DFT results

Compound & Symmetry & Method & Spectral width of the indefinite-permittivity range [eV] & Average interband ε₂ between 800 and 2500 nm \\
\hline
YZr2Pd9 & P4/mmm & DFT (r2SCAN) & 0.00 & 5.0 \\
AlMgPd & #62 & DFT (r2SCAN) & 0.00 & 45 \\
Tl₅Y₃ & #63 & DFT (r2SCAN) & 0.00 & 45 \\
AlAu₂MgSr & #119 & DFT (r2SCAN) & 0.00 & 35 \\